First-principles data

Q: What does hybrid DFT (HSE06) give for Ta2Si (space group I4/mcm) (+2.4% biaxial strain in the (110) plane, other dimensions held)?
A: The lowest optical phonon frequency at Γ (imaginary shown as negative) is 85.93 cm⁻¹.

Q: What does DFT (r2SCAN) give for Na₂SnGeCl₆ (space group R3)?
A: The lowest optical phonon frequency at Γ (imaginary shown as negative) is 41.93 cm⁻¹, the direction-averaged optical dielectric constant is 2.821 and the polarization-averaged long-wavelength refractive index is 1.680.